Simulation summary

Calculations on Cd₇HgTe₈ [P3m1, No. 156] with PET-MAD-S 1.6 (machine-learned potential) yield a lowest q = 0 optical phonon frequency ν_opt (minus sign if imaginary) of 13.68 1/cm, a directionally averaged lattice thermal conductivity κL at 300 K of 2.371 W m-1 K-1, a 300 K lattice thermal conductivity (LTC) transverse to the c axis of 2.435 W m-1 K-1, a lattice thermal conductivity in the c direction at 300 K of 2.242 W m-1 K-1 and an orientation-averaged phonon thermal conductivity at 300 K for isotopically pure material of 2.391 W m-1 K-1. Calculations on Ti₄AlN₂S [P6̄m2, No. 187] with DFT-LDA yield an electronic DOS in a window of about ±0.2 eV centered on the Fermi energy of 0.480 states/eV per atom. With LDA (VWN), we obtain for molybdenum triboride (MoB₃) [R3̄m, No. 166] (+0.8% isotropic strain within the (0001) plane) an electronic DOS in a window of about ±0.2 eV centered on the Fermi energy of 0.118 states/eV per atom. With r²SCAN, we obtain for Rb₂AcLaSe₄ [P2/m, No. 10] (at the lattice parameters of K₂AcLaSe₄) (remark: without LO-TO splitting) a highest-frequency Γ mode without LO–TO splitting of 158 1/cm. Calculations on TiPdAl [P6₃/mmc, No. 194] (+1% isotropic strain within the (0001) plane) with EAM (force field) yield a V/N of 17.2 Å3/atom. With r²SCAN, we obtain for rock-salt lanthanum monoxide [Fm3̄m, No. 225] (remark: doubtful) an intrinsic resistivity at 300 K of 34.3 uOhm cm. When it is measured, the resistivity is 270 μΩ cm (NaCl type, 300 K). With HSE, we obtain for Ca₄BiTe₂Br [I4/mmm, No. 139] a V/N of 32.4 Å3/atom. Calculations on NiAs-type titanium(II) sulfide with vdW-DF2 yield an electronic DOS in a window of about ±0.2 eV centered on the Fermi energy of 0.869 states/eV per atom and an average electron speed at the Fermi level of 2.384 10⁵ m/s. With HSE, we obtain for MnFeNiGa [F4̄3m, No. 216] (P = 2.5 GPa) (remark: doubtful: the run may have ended in a false, metastable or unconverged electronic or spin state; without LO-TO splitting) a highest-frequency Γ mode without LO–TO splitting of 258 1/cm. Calculations on In₂Al₂NP₃ [Pmm2, No. 25] (-1.5% axial strain in the [010] direction) with r²SCAN+SOC yield a V/N of 19.8 Å3/atom. With TPSS, we obtain for LaAuOS [Cmme, No. 67] a calculated minimum direct band gap of 1.025 eV. With GGA-PBEsol, we obtain for HfPd2O6 [P-31m] (remark: without LO-TO splitting) a highest-frequency Γ mode without LO–TO splitting of 723 1/cm. With HSE, we obtain for Ge₅Si₂C [P3m1, No. 156] an electronic DOS in a window of about ±0.2 eV centered on the Fermi energy of 0.048 states/eV per atom. Calculations on RbCsMgBr₂Cl₂ [I4mm, No. 107] with PET-OMat-S (machine-learned potential) yield a Voigt–Reuss–Hill shear modulus of 7.78 GPa, a polycrystalline Young's modulus (Hill) of 19.99 GPa, a C11 of 31.34 GPa, a C12 of 12.25 GPa, a C13 of 7.76 GPa and a C33 of 23.43 GPa. With HSE, we obtain for SrRhGa [P4/nmm, No. 129] a V/N of 24.3 Å3/atom. With GGA-PBEsol, we obtain for AuBiS2 [R-3m] (+1.5% biaxial strain in the (0001) plane) a V/N of 28.6 Å3/atom.